Simulation summary

Calculations on one H2 molecule in amorphous-phase Zr2Al2O7 (one amorphous cell, at the diffusion path's bottleneck, nearest atom 1.3 Å from its center in the gas-free matrix, minimum penetrant–matrix distance H–O 1.61 Å) with r2SCAN+rVV10 (remark: not checked against measurements; a learned potential made the glass; bonds of the glass change; for the intact gas, which may also react with the glass; the gas reacts beyond the saddle) yield a gas permeation barrier, taken as the maximum insertion energy along the easiest path through the glass with respect to the free gas of 2.30 eV, a percolation barrier for diffusion through the glass, measured from the deepest site of 1.72 eV and a ZPE-corrected minus uncorrected permeation barrier of 0.21 eV. With PBE0-D3(BJ) on r2SCAN+rVV10 geometries, we obtain for one Kr atom in amorphous-phase GeS2 (remark: not checked against measurements; a learned potential made the glass; in some cells what the saddle joins is unconfirmed, or the barrier is only a lower bound for its path) a median of E_TS − E_gas for permeation over 5 cells (TS: highest point of the easiest path through the glass, gas: free-gas reference state) of 0.52 eV and a diffusion energy barrier ΔE_diff (top of the easiest pathway through the glass, with the lowest-energy site as zero), median value for 5 cells of 0.87 eV. With PBE0-D3(BJ) on r2SCAN+rVV10 geometries, we obtain for one triplet O2 molecule in amorphous-phase Y2O3 (remark: not checked against measurements; a learned potential made the glass; the search can miss sites where the gas takes an electron or reacts; for the intact gas, which may also react with the glass; may be too low, as a cell with no path isn't counted; in some cells the gas reacts beyond the saddle, or the gas is partly an ion, which semilocal DFT favours, or some of the gas's spin passes to the glass, or a lower path may be missing, or the top is approximate, as no saddle converged, or counted from a lower form of the glass, or one of the path's saddles is unconfirmed, so the barrier may be too low, or the barrier is only a lower bound for its path) a median of E_TS − E_gas for permeation over 3 cells (TS: highest point of the easiest path through the glass, gas: free-gas reference state) of 2.99 eV. Calculations on one H2 molecule in amorphous-phase In2O3 (at one cell's bottleneck, in a ring of 3 In and 3 O atoms, centred 1.84 Å from the nearest atom of the undisturbed glass, closest contact H to O 1.87 Å) with PBE0-D3(BJ) on r2SCAN+rVV10 geometries (remark: not checked against measurements; a learned potential made the glass; for the intact gas, which may also react with the glass; a lower path may be missing) yield a gas permeation barrier, taken as the maximum insertion energy along the easiest path through the glass with respect to the free gas of 2.10 eV and a percolation barrier for diffusion through the glass, measured from the deepest site of 1.81 eV. With r2SCAN on r2SCAN+rVV10 geometries, we obtain for one H2 molecule in hybrid organosilica glass (SiCOH) with CH2 substituted for one in four bridging oxygens (simulation cell Si32C16O48H32) (at one cell's bottleneck, in a ring of 8 Si, 2 C and 6 O atoms, centred 2.17 Å from the nearest atom of the undisturbed glass, closest contact H to H 2.06 Å) (remark: not checked against measurements; the glass is a bond-switching model) a gas permeation barrier, taken as the maximum insertion energy along the easiest path through the glass with respect to the free gas of 0.40 eV and a percolation barrier for diffusion through the glass, measured from the deepest site of 0.46 eV. Calculations on one Kr atom in amorphous Ga2O3 (at one cell's bottleneck, in a ring of 6 Ga and 6 O atoms, centred 1.96 Å from the nearest atom of the undisturbed glass, closest contact Kr to O 2.52 Å) with r2SCAN on r2SCAN+rVV10 geometries (remark: not checked against measurements; a learned potential made the glass; bonds of the glass change; the barrier is only a lower bound for its path; a lower path may be missing) yield a gas permeation barrier, taken as the maximum insertion energy along the easiest path through the glass with respect to the free gas of 5.10 eV and a percolation barrier for diffusion through the glass, measured from the deepest site of 3.50 eV. Calculations on one H2 molecule in amorphous-phase GeO2 (at one cell's bottleneck, in a ring of 11 Ge and 11 O atoms, centred 2.15 Å from the nearest atom of the undisturbed glass, closest contact H to O 2.08 Å) with rev-vdW-DF2 on r2SCAN+rVV10 geometries (remark: not checked against measurements; a learned potential made the glass) yield a gas permeation barrier, taken as the maximum insertion energy along the easiest path through the glass with respect to the free gas of 0.65 eV and a percolation barrier for diffusion through the glass, measured from the deepest site of 0.76 eV. Calculations on one HF molecule in amorphous GeSe2 with r2SCAN+rVV10 (remark: not checked against measurements; a learned potential made the glass; in some cells a lower path may be missing, or what the saddle joins is unconfirmed, or the top is approximate, as no saddle converged) yield a median of E_TS − E_gas for permeation over 5 cells (TS: highest point of the easiest path through the glass, gas: free-gas reference state) of -0.02 eV, an activation energy for permeation with ZPE correction (peak of the most favourable route through the glass, measured from the free gas, median across 5 cells) of 0.02 eV, a diffusion energy barrier ΔE_diff (top of the easiest pathway through the glass, with the lowest-energy site as zero), median value for 5 cells of 0.44 eV and a ZPE-corrected E_a for diffusion (energy maximum on the lowest-barrier route through the amorphous solid, relative to the deepest site, median of 5 cells) of 0.44 eV. Calculations on one HCl molecule in amorphous-phase TiSi2O6 (at one cell's bottleneck, in a ring of 3 Ti, 4 Si and 7 O atoms, centred 2.14 Å from the nearest atom of the undisturbed glass, closest contact H to O 1.67 Å) with PBE0-D3(BJ) on r2SCAN+rVV10 geometries (remark: not checked against measurements; a learned potential made the glass; for the intact gas, which may also react with the glass) yield a gas permeation barrier, taken as the maximum insertion energy along the easiest path through the glass with respect to the free gas of 1.08 eV and a percolation barrier for diffusion through the glass, measured from the deepest site of 1.45 eV. Calculations on one He atom in amorphous-phase MgAl2O4 (at one cell's bottleneck, in a ring of 4 Al and 4 O atoms, centred 1.67 Å from the nearest atom of the undisturbed glass, closest contact He to Al 2.00 Å) with rev-vdW-DF2 on r2SCAN+rVV10 geometries (remark: not checked against measurements; a learned potential made the glass; bonds of the glass change) yield a gas permeation barrier, taken as the maximum insertion energy along the easiest path through the glass with respect to the free gas of 1.85 eV and a percolation barrier for diffusion through the glass, measured from the deepest site of 1.56 eV. With rev-vdW-DF2 on r2SCAN+rVV10 geometries, we obtain for one NH3 molecule in amorphous Si4O5N2 (at one cell's bottleneck, in a ring of 8 Si, 3 N and 5 O atoms, centred 2.03 Å from the nearest atom of the undisturbed glass, closest contact H to O 1.94 Å) (remark: not checked against measurements; a learned potential made the glass; a lower path may be missing) a gas permeation barrier, taken as the maximum insertion energy along the easiest path through the glass with respect to the free gas of 1.53 eV and a percolation barrier for diffusion through the glass, measured from the deepest site of 2.27 eV. With PBE0-D3(BJ) on r2SCAN+rVV10 geometries, we obtain for one NO molecule in SiBCN glass (H atomic fraction 8%, model stoichiometry Si28B24N54C8H10) (at one cell's bottleneck, in a ring of 8 Si, 3 B and 11 N atoms, centred 1.95 Å from the nearest atom of the undisturbed glass, closest contact O to H 2.00 Å) (remark: not checked against measurements; the glass is a bond-switching model; the search can miss sites where the gas takes an electron or reacts; for the intact gas, which may also react with the glass) a gas permeation barrier, taken as the maximum insertion energy along the easiest path through the glass with respect to the free gas of 0.78 eV. Calculations on one triplet O2 molecule in amorphous-phase TiO2 (one amorphous cell, at the diffusion path's bottleneck, nearest atom 1.35 Å from its center in the gas-free matrix, minimum penetrant–matrix distance O–Ti 2.16 Å) with rev-vdW-DF2 on r2SCAN+rVV10 geometries (remark: not checked against measurements; a learned potential made the glass; bonds of the glass change; the search can miss sites where the gas takes an electron or reacts; what the saddle joins is unconfirmed; the gas is partly an ion, which semilocal DFT favours; some of the gas's spin passes to the glass; the barrier is only a lower bound for its path; a lower path may be missing; the top is approximate, as no saddle converged) yield a gas permeation barrier, taken as the maximum insertion energy along the easiest path through the glass with respect to the free gas of 3.32 eV and a percolation barrier for diffusion through the glass, measured from the deepest site of 2.59 eV. Calculations on one Kr atom in organosilicate glass (SiCOH) with one methyl group to each Si (modelled as Si22C22O33H66) (at one cell's bottleneck, centred 1.96 Å from the nearest atom of the undisturbed glass, closest contact Kr to H 2.66 Å) with r2SCAN on r2SCAN+rVV10 geometries (remark: not checked against measurements; the glass is a bond-switching model) yield a gas permeation barrier, taken as the maximum insertion energy along the easiest path through the glass with respect to the free gas of 0.95 eV and a percolation barrier for diffusion through the glass, measured from the deepest site of 0.87 eV. With r2SCAN on r2SCAN+rVV10 geometries, we obtain for one H2O molecule in amorphous-phase Nb2O5 (one amorphous cell, at the diffusion path's bottleneck, nearest atom 2.38 Å from its center in the gas-free matrix, minimum penetrant–matrix distance H–O 1.65 Å) (remark: not checked against measurements; a learned potential made the glass; bonds of the glass change; for the intact gas, which may also react with the glass; a lower path may be missing) a gas permeation barrier, taken as the maximum insertion energy along the easiest path through the glass with respect to the free gas of -0.20 eV and a percolation barrier for diffusion through the glass, measured from the deepest site of 1.10 eV. With r2SCAN on r2SCAN+rVV10 geometries, we obtain for one N2 molecule in amorphous-phase Sc2O3 (remark: not checked against measurements; a learned potential made the glass; for the intact gas, which may also react with the glass; in some cells a lower path may be missing, or the gas is partly an ion, which semilocal DFT favours, or one of the path's saddles is unconfirmed, so the barrier may be too low) a median of E_TS − E_gas for permeation over 5 cells (TS: highest point of the easiest path through the glass, gas: free-gas reference state) of 4.49 eV and a diffusion energy barrier ΔE_diff (top of the easiest pathway through the glass, with the lowest-energy site as zero), median value for 5 cells of 2.86 eV.